With r2SCAN, we obtain for hexagonal perovskite Ru₂LaBa₃O₉ a total magnetic moment per atom of 0.0 Bohr magnetons per atom.

Calculations on ZrVGa [Pnma] with r2SCAN yield a total magnetic moment per atom of 0.0 Bohr magnetons per atom.

Calculations on PtLiRb₃O₄ [#15] with r2SCAN yield a total magnetic moment per atom of 0.0 Bohr magnetons per atom.

With r2SCAN, we obtain for AuPd₁₅Mn₄ [#123] a total magnetic moment per atom of 0.0 Bohr magnetons per atom.

Calculations on NbTiHf [#12] with r2SCAN yield a total magnetic moment per atom of 0.0 Bohr magnetons per atom.

Calculations on Ca2EuSbO6 [Pc] with r2SCAN yield a total magnetic moment per atom of 0.6 Bohr magnetons per atom.

With r2SCAN, we obtain for Pt₄PdCo₄ [#139] a total magnetic moment per atom of 1.1 Bohr magnetons per atom.

With r2SCAN+rVV10, we obtain for CuNaRbBr₄ [#2] a total magnetic moment per atom of 0.0 Bohr magnetons per atom.

Calculations on PtRuCoV [#47] with r2SCAN yield a total magnetic moment per atom of 0.4 Bohr magnetons per atom.

Calculations on SnCrS₂ [#166] with r2SCAN yield a total magnetic moment per atom of 0.0 Bohr magnetons per atom.

With r2SCAN, we obtain for Pd₂RhCr [#123] a total magnetic moment per atom of 0.0 Bohr magnetons per atom.

With r2SCAN+U+rVV10, we obtain for VCuCsCl₆ [#5] a total magnetic moment per atom of 0.1 Bohr magnetons per atom.

With r2SCAN+U, we obtain for CuCaNa₂F₆ [#14] a total magnetic moment per atom of 0.1 Bohr magnetons per atom.

With r2SCAN+rVV10, we obtain for NpK₂GeSe₄ [#10] a total magnetic moment per atom of 0.0 Bohr magnetons per atom.

With r2SCAN+U+rVV10, we obtain for CrCdK₂Cl₆ [#14] a total magnetic moment per atom of 0.4 Bohr magnetons per atom.

With r2SCAN, we obtain for WFeLa₃O₆S₃ [#176] a total magnetic moment per atom of 0.0 Bohr magnetons per atom.

Calculations on Ba2CaNi3F12 [R-3m] with r2SCAN+U yield a total magnetic moment per atom of 0.1 Bohr magnetons per atom.

Calculations on Ti₄Y₃O₁₂ [#62] with r2SCAN+U yield a total magnetic moment per atom of 0.0 Bohr magnetons per atom.

Calculations on GaSc₄Te [#62] with r2SCAN yield a total magnetic moment per atom of 0.0 Bohr magnetons per atom.

With r2SCAN+rVV10, we obtain for MnBi₂Tl₃Te₆ [#12] a total magnetic moment per atom of 0.4 Bohr magnetons per atom.

With r2SCAN, we obtain for MnCr₃Ta₄ [#123] a total magnetic moment per atom of 0.0 Bohr magnetons per atom.

Calculations on Sn₂AuMn [#164] with r2SCAN yield a total magnetic moment per atom of 0.0 Bohr magnetons per atom.

With r2SCAN, we obtain for Li3Mg2NpS6 [C2/m] a total magnetic moment per atom of 0.0 Bohr magnetons per atom.

Calculations on Pu₃CsF₁₀ [#8] with r2SCAN yield a total magnetic moment per atom of 0.0 Bohr magnetons per atom.

Calculations on Ga₂InTi₉ [#123] with r2SCAN yield a total magnetic moment per atom of 0.0 Bohr magnetons per atom.

Calculations on InZn₂Sr₆ [#71] with r2SCAN yield a total magnetic moment per atom of 0.0 Bohr magnetons per atom.

With r2SCAN, we obtain for Sr3PdGa2 [Pnma] a total magnetic moment per atom of 0.0 Bohr magnetons per atom.

With r2SCAN, we obtain for Ir₈Ni₂Co [#12] a total magnetic moment per atom of 0.0 Bohr magnetons per atom.

Calculations on TcThAsN [#129] with r2SCAN yield a total magnetic moment per atom of 0.2 Bohr magnetons per atom.

Calculations on Eu₂CsI₅ [#14] with r2SCAN+rVV10 yield a total magnetic moment per atom of 1.8 Bohr magnetons per atom.

With r2SCAN, we obtain for OsK₂RbO₄ [#119] a total magnetic moment per atom of 0.0 Bohr magnetons per atom.

With r2SCAN+rVV10, we obtain for Ba₈GeN₂ [#12] a total magnetic moment per atom of 0.0 Bohr magnetons per atom.